* a Si dangling bond (backed by three C) with added S near the interface of SiO2 on the polar faces of 4H-SiC, 0.8 Å into the 4H-SiC from interface 1, the Si face, (0001), of 4H-SiC against SiO2: DFT-r2SCAN (remark: one site in one model; the site was built around H, so may be tight; a lower structure may be missing; the passivant also bonds to other atoms; its depth differs with its charge; not checked against measurements) binding energy Eb referenced to an isolated S atom, positive for a bound state, with the defect charge unchanged at +1 1.80 eV, binding energy relative to an isolated S atom (positive if bound) with the Fermi level at the 4H-SiC valence band maximum 1.80 eV